DFT results

P_1 on W(100) / r²SCAN+rVV10 (remark: the slab's magnetism may be an artefact) / d(ad–W), shortest, most stable site 2.48 Å / Δz from the clean surface's topmost atom, at the most stable binding site 1.08 Å / Bader charge q in the most favorable site -1.10 e / magnitude of the Hirshfeld atomic spin population N↑ − N↓ of the adatom at the minimum-energy site 0.00 μB